Computed values

compound & space group & theory & remark & result \\
\hline
Ag2RbKSe2 & P4mm & PBEsol & - & highest zone-centre vibration of the computed cell 146.8 cm⁻¹; energy of mixing from KAgSe and RbAgSe in the P4/nmm structure 2.997 meV/atom \\
Sn3GeO8 & R-3 & SOGGA & - & highest zone-centre vibration of the computed cell 669.6 cm⁻¹; energy of mixing from SnO2 and GeO2 in the Pa-3 structure 3.572 meV/atom \\
SnGeSi & Cm & PBEsol & doubtful: it relaxed to a cell whose proportions differ from the given one's by over 8% & highest zone-centre vibration of the computed cell 423.5 cm⁻¹; energy of mixing from Ge2Si and Sn2Si in the Imma structure 9.131 meV/atom \\
CoPt2Mg & C2/m & MACE-MPA-0 (machine-learned potential) & - & highest zone-centre vibration of the computed cell 336.5 cm⁻¹ \\
TiNiPd2 & P4/mmm & EAM (force field) & - & highest zone-centre vibration of the computed cell 287.5 cm⁻¹; energy of mixing from TiNi3 and TiPd3 in the Pm-3m structure 29.61 meV/atom \\
GaIn5As4Sb2 & C222 & r²SCAN & - & highest zone-centre vibration of the computed cell 225.0 cm⁻¹ \\
TaInTlKSe4 & I222 & PET-OMAD-S (machine-learned potential) & - & highest zone-centre vibration of the computed cell 274.9 cm⁻¹ \\
CsCN (cesium cyanide) & Pmmn & HSE06 & - & highest zone-centre vibration of the computed cell 2172 cm⁻¹ \\
Ca2Pt5AuAl4 & Cmmm & r²SCAN & - & highest zone-centre vibration of the computed cell 424.5 cm⁻¹ \\
PbCu2Te3 & Cm & PET-OMat-S (machine-learned potential) & - & highest zone-centre vibration of the computed cell 173.7 cm⁻¹ \\
Pb8ZrHf3 & Cm & PET-OMAD-S (machine-learned potential) & - & highest zone-centre vibration of the computed cell 142.4 cm⁻¹; energy of mixing from ZrPb2 and HfPb2 in the Cmcm structure 0.531 meV/atom \\
SnSiGe2 & Pmn21 & PET-OMat-S (machine-learned potential) & - & highest zone-centre vibration of the computed cell 366.3 cm⁻¹; energy of mixing from SnGe3 and SnSi3 in the Pmn21 structure 12.87 meV/atom \\
Sr4SeTeS2 & Cmmm & HSE06 & - & highest zone-centre vibration of the computed cell 198.8 cm⁻¹; energy of mixing from Sr4SeTe3 and Sr4SeS3 in the Cmmm structure 49.05 meV/atom \\
KScTe2 & R3m & PBEsol & - & highest zone-centre vibration of the computed cell 242.0 cm⁻¹ \\
GaAlS2F2 & Pm & HSE06+D3 & - & highest zone-centre vibration of the computed cell 832.0 cm⁻¹; energy of mixing from GaSF and AlSF in the P3m1 structure 0.280 meV/atom \\
GeO2 & Cmc21 & rVV10 & - & highest zone-centre vibration of the computed cell 641.6 cm⁻¹ \\
HfOI2 & Cm & MACE-MPA-0+D3(BJ) (machine-learned potential) & - & highest zone-centre vibration of the computed cell 437.6 cm⁻¹ \\
Si5Ge3 & P-43m & r²SCAN & - & highest zone-centre vibration of the computed cell 473.3 cm⁻¹ \\
Rb2NaRhH6 & P-3m1 & r²SCAN & - & highest zone-centre vibration of the computed cell 1825 cm⁻¹ \\
CdZn3Se4 & Amm2 & SevenNet-0 (machine-learned potential) & - & highest zone-centre vibration of the computed cell 205.8 cm⁻¹; energy of mixing from CdSe and ZnSe in the P42/mnm structure 11.50 meV/atom \\
MgWO4 (magnesium tungsten oxide) & I41/a & PBEsol & - & highest zone-centre vibration of the computed cell 879.6 cm⁻¹ \\
Cs4SiGeS6 & Cm & r²SCAN & - & highest zone-centre vibration of the computed cell 580.5 cm⁻¹; energy of mixing from Cs2SiS3 and Cs2GeS3 in the C2/m structure 0.742 meV/atom \\
Zn3MgS2Se2 & C2 & PBEsol & - & highest zone-centre vibration of the computed cell 352.9 cm⁻¹; energy of mixing from Mg2SSe and Zn2SSe in the I-42d structure 9.272 meV/atom \\
Al7InN5As2P & Pm & r²SCAN & - & highest zone-centre vibration of the computed cell 721.3 cm⁻¹; energy of mixing from InAl7N5P3 and InAl7N5As3 in the Pm structure 8.192 meV/atom \\